Simulation summary

1. Nb3Zn (Pm-3n), Ga substituting for Zn, 1 in 8: SOGGA substitution energy -0.93 eV
2. F₂O₂Rb (C2/m, no. 12): r²SCAN (remark: doubtful: it includes the strain energy of another functional's geometry) formation energy -1.03 eV per atom
3. Br₃CdTl(010) (Pnma, no. 62), 4.1 Å film: HISS calculated smallest direct gap 5.101 eV
4. Au₂CuZn₄(0001) (R-3m, no. 166), 6.8 Å film: PBEsol surface energy 1.02 J/m²
5. AsAuTe (P-1, no. 2), neutral argon interstitial defect, 30-atom cell: HSE06 density of states within about 0.4 eV of the Fermi level 0.275 states/eV per atom
6. AgLaMgSi₂ (I-4m2, no. 119), neutral silicon-on-magnesium antisite defect, 25-atom cell: r²SCAN mean outward shift of the defect site's first shell of neighbours -0.141 Å, largest shift of a host atom 0.149 Å
7. Pb₅S₃SnTe₃ (Cm, no. 8): MGGAC onset of strong absorption (10 per μm) 1.816 eV, reflectance at 589 nm 45.17 %, refractive index at 589 nm 4.874, extinction coefficient at 589 nm 1.028, refractive index at 193 nm 1.127, extinction coefficient at 193 nm 1.901
8. CsRbCaCl4 (I4mm), (100) surface, 13.3 Å film: HSE06 ionization potential 6.95 eV
9. Ba₂MoSe₆W₅ (Pm, no. 6): r²SCAN energy of mixing from BaMo3Se3 and BaW3Se3 in the P63/m structure -0.860 meV/atom
10. Na₂O₃U(010) (C2/m, no. 12), 10.2 Å film: HSE06 (remark: doubtful: it includes the strain energy of another functional's geometry) surface energy 0.84 J/m²
11. CrFrN₂ (Fd-3m, no. 227): r²SCAN lattice constant a 8.219 Å
12. H₂HfS₂ (C2/m, no. 12): rev-vdW-DF2 shear modulus (Hill average) 12.08 GPa, Young's modulus (Hill average) 29.13 GPa, Poisson's ratio (Hill average) 0.206
13. Pd2AgZn (Fm-3m), Co substituting for Pd, 1 in 16: PBEsol+DMFT largest lasting moment of a d shell in the paramagnet 1.352 μB, largest instantaneous moment of a d shell 1.696 μB
14. Mo3S5Te, neutral Mo vacancy (next to 6 S) in a sheet, 27-atom cell: HSE06 (remark: doubtful) work function 4.94 eV
15. TiTaNi2Si2 (Amm2), (010) surface, 7.9 Å film: HSE06 density of states within about 0.2 eV of the Fermi level 0.423 states/eV per atom
16. SeTe₃Zr₂ (Pm, no. 6): rVV10 density of states within about 0.4 eV of the Fermi level 0.289 states/eV per atom, shear modulus (Hill average) 18.70 GPa, Young's modulus (Hill average) 46.19 GPa, Poisson's ratio (Hill average) 0.235
17. RhV₄(001) (C2/m, no. 12), 10.5 Å film: r²SCAN density of states within about 0.2 eV of the Fermi level 1.076 states/eV per atom
18. Ge2O3, Se substituting for O in a sheet, 1 in 18: LDA (remark: doubtful) electron affinity 2.88 eV
19. Ta₃W₄ (I4/mmm, no. 139), neutral tantalum vacancy (14-fold site), 35-atom cell, Ta-rich: r²SCAN formation energy 4.44 eV
20. Ag₇AuLa₂Li₆ (Pm, no. 6): PBEsol volume 18.9 Å³ per atom
21. AsTe₃Y₄ (I4/mmm, no. 139): r²SCAN lattice constant a 6.073 Å, lattice constant c 12.27 Å, density 5.972 g/cm³, mean distance to the nearest neighbour 2.946 Å, shortest distance between two atoms 2.788 Å
22. NiO₄Zn₃ (Cmmm, no. 65): LDA (remark: not the ground state) largest spin moment on one atom 1.491 μB
23. chalcopyrite CuGaS2 (I-42d), Ti substituting for Ga, 25% Ti: PBEsol+U net spin moment of the cell 1 μB, largest spin moment on one atom 0.776 μB
24. RhScSi₃(100) (Cmmm, no. 65), 5.9 Å film: HSE06 density of states within about 0.2 eV of the Fermi level 0.437 states/eV per atom
25. AgIn₃Pt₂Y₃(10-10) (P-62m, no. 189), 6.7 Å film: LDA work function 3.64 eV
26. Mn2GeBr6 (C2/m), S substituting for Br (next to 2 Ge and 1 Mn), 1 in 24: HSE06 calculated widest gap near the Fermi level 2.569 eV, calculated gap between filled and empty levels 0.944 eV, net spin moment of the cell 39 μB, largest spin moment on one atom 4.560 μB
27. Bi₄MgSr₂Zn (C2, no. 5): r²SCAN calculated gap between filled and empty levels 0.000 eV
28. CaO₆Sr₅ (C2/m, no. 12), phosphorus atom occupying an oxygen lattice site (site 2 of 2), 1 in 24: vdW-DF net spin moment of the cell 1 μB, largest spin moment on one atom 0.578 μB
29. Fe₃Ga₂Ru (P1, no. 1): r²SCAN formation energy -0.12 eV per atom
30. AuSiY (P31m, no. 157), neutral yttrium vacancy, 27-atom cell, from the pure elements: r2SCAN+D3(BJ)+SOC (remark: doubtful: it includes the strain energy of another functional's geometry) formation energy 4.28 eV
31. BaLaSi2 (P21/m), Hf substituting for Ba, 1 in 8: LDA density of states within about 0.4 eV of the Fermi level 0.697 states/eV per atom
32. Ba₂O₄V(001) (I4/mmm, no. 139), 19.9 Å film: r²SCAN mean distance to the nearest neighbour 2.158 Å, distance between the film's outermost nuclei 16.82 Å, shortest distance between two atoms 1.850 Å